First-principles data

In-Ga-Zn oxide (amorphous, 1:1:2 metal atomic ratio), O atom (bonded to 1 In and 3 Zn at 1.96 to 2.28 Å), defect-free, melt-quenched sample 7 / HSE06 on r²SCAN geometries (remark: such values missed their lab check; a learned potential made the glass) / nuclear quadrupole coupling constant C_Q of ¹⁷O 2.61 MHz
dissociation of adsorbed N2O into adsorbed N2 and O on the Ir(111) surface precovered with 1.9 MeCp ligands per nm², periodic surface cell of 1.61 square nanometres / rev-vdW-DF2 (remark: not checked against measurements) / reaction energy for separately adsorbed reactants and products -2.02 eV
gallium zinc oxide (amorphous, 1 Ga per 5 Zn), Zn atom (bonded to 3 O; to 4 O without the defect; 2.60 Å from the defect) at an O vacancy (charge +2; the missing O was bonded to 2 Ga and 1 Zn; nearest metals Ga at 2.1 Å, Zn at 2.6 Å, Zn at 3.0 Å, Ga at 3.3 Å and Zn at 3.4 Å) / LAK on r²SCAN geometries (remark: such values missed their lab check; a learned potential made the glass) / zinc-67 quadrupolar coupling C_Q 49.7 MHz
ordered Mg0.75Cd0.25Te (P-43m), cobalt at an interstitial site (Co_i), chemically ordered alloy / r²SCAN+rVV10 / shortest Co–Te separation, defect charge +2 2.67 angstrom / shortest Co–Te separation, defect charge +1 2.70 angstrom / shortest Co–Cd separation, defect charge -1 2.59 angstrom
silicon–oxygen bond rupture by the combined action of HF and HCl in water for the Si(CH3)2(OH)–OSiH3 cluster representing a low-k organosilicate, 3 extra explicit H2O, [preassociated etchant] = 1 M, associative mechanism / LC-ωPBE-D3(BJ)/SMD//B3LYP-D4 (remark: this method missed its lab check) / free energy of activation ΔG_act (25 °C, max. rise from reactants or any prior minimum) 65.0 kJ/mol / log10 of the per-bond transition state theory rate in s⁻¹ at 25 °C with 1 M preformed etchant complex 1.4
α-cristobalite SiO2(101) with 4.9 single silanols per nm², band of the O-H stretch of OH bonded to B (one mode per cell) at the reacting site before the step B-O-H* + Hf(NMe2)4 → B-O-Hf(NMe2)3* + HNMe2 (earlier: BCl3 binds at O-H and loses Cl as HCl, then H2O replaces the grafted group's Cl with OH, releasing HCl (twice)), 1.6 nm² cell / GGA-PBEsol (remark: such values missed their lab check in r2SCAN+rVV10) / harmonic vibrational wavenumber ν̃ 3706 cm⁻¹
ordered Ga0.75Al0.25P (P-43m), iridium substituting for gallium (Ir_Ga), chemically ordered alloy / r²SCAN with HSE06 band edges (remark: spin-orbit coupling matters here, and is left out; less sure for a partly filled d or f shell; a charge may not be stable; a lower state may be missing) / (2+/+) level relative to the valence band maximum 0.27 eV / (2+/+) level's depth below the conduction band minimum 2.02 eV
shorted FeCAP made of (001)-oriented Pca21 HfO2 and (111)-oriented, titanium-terminated TiN electrodes, 8 cation planes thick, rock-salt TiN strained to fit the film, abrupt single-domain model, polarization counted from cubic fluorite, with 1/2 O removed for each outermost cation at its top interface, at the top electrode / RPBE on r²SCAN+rVV10 geometries (remark: the same calculation in r2SCAN+rVV10 missed its lab check; electrons in the film probably pin an interface's barrier; includes any change in the interface's bonding) / ferroelectric modulation of the electron barrier height (polarisation away from minus towards the electrode) 0.80 eV
gas-phase ligand-exchange TS for WO2(C2H5)Cl + Zn(C2H5)2 → WO2(C2H5)2 + Zn(C2H5)Cl, singlet PES / ωB97X-D3(BJ) / forming Zn–Cl bond length 4.19 angstrom / Mayer bond index for the forming Zn-Cl bond 0.00
elementary step H2O2_ad → 2 OH_ad on Rh(111) with a Cl precoverage of 6.0 × 10¹⁴ atoms/cm², periodic surface cell of 1.01 square nanometres / harmonic transition-state theory on r²SCAN+rVV10//rev-vdW-DF2 (remark: the same calculation in rev-vdW-DF2 missed its lab check on clean surfaces' barriers; an adsorbed state may be short-lived; the saddle has no imaginary mode on a rigid slab; the saddle is mainly another motion than the bond's breaking; the slab's lower magnetic state isn't used) / log10 k_fwd (s⁻¹) at 200 °C 10.4 / log10 k_fwd (s⁻¹) at 300 °C 10.5 / log10 k_fwd (s⁻¹) at 400 °C 10.6
clean rutile SnO2(110) slab, ordered monolayer of the carboxylic acid C13H10O2 (R-COOH → RCOO* + H*, R = biphenyl-4-yl, H* on a surface anion), 4.66 molecules/nm², 2 per cell / r²SCAN+rVV10 on rev-vdW-DF2 geometries (remark: not checked against measurements; sensitive to the slab's thickness; not every molecule is bonded to the surface; protons moved, so the layer isn't quite the equation's product) / energy of reaction per attached molecule starting from the unfunctionalised substrate and the gas (negative if downhill) -2.77 eV
m-HfO2, carbon substituting for oxygen (C_O), threefold-coordinated O site, charge state +4, C relaxed off-site into an interstitial–vacancy-like configuration / PBEsol (partly with r²SCAN force constants) + T-matrix (remark: not checked against measurements; the defect's scattering is probably a little low; a charged defect's resonance can depend on the cell's size; the host's anharmonic force constants fit less well than usual) / ν_res, lowest resonant scattering frequency of phonons, sharp or broad, from phase shifts 2.9 THz